Task: estimate the GGA-PBEsol result for NiPtFeMn in Pmmm.
Answer: ΔEf -0.17 eV/atom

Q: What does N12 give for BiAgSr2 in P4/mmm (started as P4/mmm (form 1))?
A: The second-order elastic constant C44 is 21.22 GPa.

Task: estimate the GGA-PBEsol result for ordered Zn0.4Mg0.6S0.8Se0.2 in R3m.
Answer: calculated minimum direct energy gap 1.894 eV

Q: What does PET-MAD-S 1.6 (machine-learned potential) give for Ni2Co2PtSi10 in R3m (at 3 GPa)?
A: The mean atomic volume is 13.1 Å^3/atom.

Task: estimate the GGA-PBEsol result for InNi2Gd2 in P4/mbm.
Answer: total magnetic moment per atom 2.84 μB/atom

Task: estimate the r²SCAN result for anti-CdI2-type dititanium monoxide.
Answer: lattice constant a 2.957 angstrom, cell length c 4.820 angstrom, calculated density 5.082 g/cc and average nearest-neighbor distance 2.145 angstrom
In experiments on it, a = 2.96 Å (anti-CdI2 type, 298 K) and the density is 5 g/cm³ (hexagonal, X-ray density).

Q: What does MACE-MPA-0 (machine-learned potential) give for Ga2B5N6P in R3m?
A: The mean atomic volume is 8.1 Å^3/atom.

Q: What does HSE give for MgPb5Se3Te3 in P3m1?
A: The ΔEf is -0.62 eV/atom.

Task: estimate the GGA-PBEsol result for CuSbF6 (cuprous hexafluoroantimonate) in P-3m1.
Answer: ΔEf -1.91 eV/atom

Task: estimate the HSE result for InAg3AuNi in P-6m2.
Answer: density of states within about 0.2 eV of the Fermi energy 0.280 states/eV per atom

Q: What does r²SCAN give for Pb4SSe3 in C2/m?
A: The lattice constant a is 14.37 angstrom, the cell parameter along the b axis is 4.333 angstrom, the cell length c is 7.503 angstrom, the calculated density is 7.923 g/cc, the average nearest-neighbor distance is 3.038 angstrom and the β angle of the conventional unit cell is 100.0 °.

Q: What does r²SCAN give for W4MgCa3O16 in C2?
A: The ΔEf is -2.79 eV/atom.